{"formula": "γ-ZrH", "sg": "P42/mmc", "xc": "RPBE + Boltzmann transport with electron-phonon scattering", "remark": "the same calculation in r2SCAN missed its lab check", "electron-phonon resistivity at 295 K along [100] [micro-ohm cm]": 37.5, "electrical resistivity due to phonon scattering at 295 K, current along c [micro-ohm cm]": 16.8, "295 K lattice-scattering resistivity ρph (harmonic mean over the three principal axes) [micro-ohm cm]": 26.6, "electron mean free path λ at 295 K, from the ρλ product and the phonon-limited resistivity [nm]": 5.01}
{"formula": "B2 LuHg", "xc": "PBEsol + Boltzmann transport with electron-phonon scattering", "remark": "the same calculation in r2SCAN missed its lab check", "intrinsic (phonon-limited) resistivity ρ at 295 K [micro-ohm cm]": 23.5, "electron mean free path λ at 295 K, from the ρλ product and the phonon-limited resistivity [nm]": 5.06}
{"formula": "ZrTe", "sg": "P-6m2", "xc": "RPBE + Boltzmann transport with electron-phonon scattering", "remark": "the same calculation in r2SCAN missed its lab check; may not be converged", "electron-phonon resistivity at 295 K along [100] [micro-ohm cm]": 55.7, "electrical resistivity due to phonon scattering at 295 K, current along c [micro-ohm cm]": 32.2, "295 K lattice-scattering resistivity ρph (harmonic mean over the three principal axes) [micro-ohm cm]": 44.8, "electron mean free path λ at 295 K, from the ρλ product and the phonon-limited resistivity [nm]": 40.3}
{"formula": "RhGe", "sg": "Pnma", "case": "axes b < a < c", "xc": "r2SCAN + Boltzmann transport with electron-phonon scattering", "remark": "this method missed its lab check", "electron-phonon resistivity at 295 K along [100] [micro-ohm cm]": 117, "phonon-limited electrical resistivity along b at 295 K [micro-ohm cm]": 21.7, "electrical resistivity due to phonon scattering at 295 K, current along c [micro-ohm cm]": 65.9, "295 K lattice-scattering resistivity ρph (harmonic mean over the three principal axes) [micro-ohm cm]": 43.0, "electron mean free path λ at 295 K, from the ρλ product and the phonon-limited resistivity [nm]": 3.05}
{"formula": "delta′-Al3Li", "sg": "Pm-3m", "xc": "RPBE + Boltzmann transport with electron-phonon scattering", "remark": "the same calculation in r2SCAN missed its lab check", "intrinsic (phonon-limited) resistivity ρ at 295 K [micro-ohm cm]": 5.04, "electron mean free path λ at 295 K, from the ρλ product and the phonon-limited resistivity [nm]": 16.2}
{"formula": "orthorhombic Ni2Si", "xc": "RPBE + Boltzmann transport", "remark": "the same calculation in r2SCAN missed its lab check", "electron-phonon resistivity at 295 K along [100] [micro-ohm cm]": 20.0, "phonon-limited electrical resistivity along b at 295 K [micro-ohm cm]": 19.7, "electrical resistivity due to phonon scattering at 295 K, current along c [micro-ohm cm]": 23.5, "direction-averaged phonon-limited resistivity at 295 K [micro-ohm cm]": 20.9}
{"formula": "YAg2", "sg": "I4/mmm", "xc": "r2SCAN + Boltzmann transport with electron-phonon scattering", "remark": "this method missed its lab check", "electron-phonon resistivity at 295 K along [100] [micro-ohm cm]": 10.9, "electrical resistivity due to phonon scattering at 295 K, current along c [micro-ohm cm]": 11.2, "295 K lattice-scattering resistivity ρph (harmonic mean over the three principal axes) [micro-ohm cm]": 11.0, "electron mean free path λ at 295 K, from the ρλ product and the phonon-limited resistivity [nm]": 15.0}
{"formula": "rock-salt NbC", "xc": "RPBE + Boltzmann transport", "remark": "the same calculation in r2SCAN missed its lab check; the mean free path is too short for Boltzmann transport to be reliable", "intrinsic (phonon-limited) resistivity ρ at 295 K [micro-ohm cm]": 22.5, "intrinsic (phonon-limited) resistivity ρ at 373 K [micro-ohm cm]": 29.6, "intrinsic (phonon-limited) resistivity ρ at 673 K [micro-ohm cm]": 55.0}
{"formula": "CrB-type CaSi", "sg": "Cmcm", "xc": "r2SCAN + Boltzmann transport", "remark": "this method missed its lab check", "electron-phonon resistivity at 295 K along [100] [micro-ohm cm]": 40.0, "phonon-limited electrical resistivity along b at 295 K [micro-ohm cm]": 66.3, "electrical resistivity due to phonon scattering at 295 K, current along c [micro-ohm cm]": 23.3, "direction-averaged phonon-limited resistivity at 295 K [micro-ohm cm]": 36.2}
{"formula": "Li2MgIn", "sg": "Fm-3m", "xc": "r2SCAN + Boltzmann transport", "remark": "this method missed its lab check", "intrinsic (phonon-limited) resistivity ρ at 295 K [micro-ohm cm]": 8.77, "intrinsic (phonon-limited) resistivity ρ at 373 K [micro-ohm cm]": 11.4, "intrinsic (phonon-limited) resistivity ρ at 673 K [micro-ohm cm]": 21.2}
{"formula": "tetragonal TaNi3", "xc": "PBEsol + Boltzmann transport", "remark": "the same calculation in r2SCAN missed its lab check", "electron-phonon resistivity at 295 K along [100] [micro-ohm cm]": 8.36, "electrical resistivity due to phonon scattering at 295 K, current along c [micro-ohm cm]": 12.2, "direction-averaged phonon-limited resistivity at 295 K [micro-ohm cm]": 9.35}
{"formula": "full-Heusler LiIrGa2", "xc": "r2SCAN + spin-orbit coupling + Boltzmann transport", "remark": "the same calculation in r2SCAN missed its lab check", "intrinsic (phonon-limited) resistivity ρ at 295 K [micro-ohm cm]": 19.5, "intrinsic (phonon-limited) resistivity ρ at 373 K [micro-ohm cm]": 24.8, "intrinsic (phonon-limited) resistivity ρ at 673 K [micro-ohm cm]": 45.1}
{"formula": "LiIr", "sg": "P-6m2", "xc": "PBEsol + Boltzmann transport", "remark": "the same calculation in r2SCAN missed its lab check", "electron-phonon resistivity at 295 K along [100] [micro-ohm cm]": 5.81, "electrical resistivity due to phonon scattering at 295 K, current along c [micro-ohm cm]": 1470, "direction-averaged phonon-limited resistivity at 295 K [micro-ohm cm]": 8.70}
{"formula": "LaGa2", "sg": "P6/mmm", "xc": "PBEsol + Boltzmann transport with electron-phonon scattering", "remark": "the same calculation in r2SCAN missed its lab check; the lattice has imaginary phonons at 295 K in one or more functionals; the phonons aren't converged", "electron-phonon resistivity at 295 K along [100] [micro-ohm cm]": 46.2, "electrical resistivity due to phonon scattering at 295 K, current along c [micro-ohm cm]": 100, "295 K lattice-scattering resistivity ρph (harmonic mean over the three principal axes) [micro-ohm cm]": 56.3, "electron mean free path λ at 295 K, from the ρλ product and the phonon-limited resistivity [nm]": 2.94}
{"formula": "tetragonal YC2", "xc": "r2SCAN + Boltzmann transport", "remark": "this method missed its lab check", "electron-phonon resistivity at 295 K along [100] [micro-ohm cm]": 18.1, "electrical resistivity due to phonon scattering at 295 K, current along c [micro-ohm cm]": 9.74, "direction-averaged phonon-limited resistivity at 295 K [micro-ohm cm]": 14.1}
{"formula": "beta-LiAl", "xc": "RPBE + Boltzmann transport", "remark": "the same calculation in r2SCAN missed its lab check", "intrinsic (phonon-limited) resistivity ρ at 295 K [micro-ohm cm]": 35.3, "intrinsic (phonon-limited) resistivity ρ at 373 K [micro-ohm cm]": 44.5, "intrinsic (phonon-limited) resistivity ρ at 673 K [micro-ohm cm]": 68.1}